First-principles data

1. BaSc2Si3O10 (P21/m), Mg on Sc's site, in the growth that favours it most: r²SCAN with HSE06 band edges midgap formation energy -0.29 eV
2. Ca5(BO3)3F (Cm, No. 8), S_F, under the most favorable growth conditions for the defect: r²SCAN with HSE06 band edges midgap formation energy 1.29 eV
3. ordered Hg0.5Zn0.5S (P-4m2, No. 115), Hg_i, under the most favorable growth conditions for the defect: r²SCAN with HSE06 band edges (remark: further charges may be stable) midgap formation energy 1.25 eV
4. CsTaB2O6 (Pmn21, No. 31), W_Ta, under the most favorable growth conditions for the defect: r²SCAN with HSE06 band edges midgap formation energy -0.70 eV